First-principles data

Compound & Space group & System & Functional & Result \\
\hline
intermetallic BaMg$_6$Al$_2$ & No. 123 & Au-on-Mg substitution (14-fold site), 4.17% Au-doped & r2SCAN+SOC & DOS within ~0.4 eV of E$_F$ 0.398 states/eV per atom \\
paramontroseite vanadium(IV) oxide & - & - & DFT (LDA) & DOS within ~0.4 eV of E$_F$ 0.600 states/eV per atom; spin polarization near the Fermi level 67.56 %; maximum local spin moment 0.754 μ_B \\
zirconium titanium vanadium nitride ZrTi$_2$V$_2$N$_5$ & No. 166 & - & vdW-DF2 & DOS within ~0.4 eV of E$_F$ 0.623 states/eV per atom \\
intermetallic Nb$_4$Al$_3$ & No. 65 & - & SCAN+rVV10 & DOS within ~0.4 eV of E$_F$ 0.760 states/eV per atom \\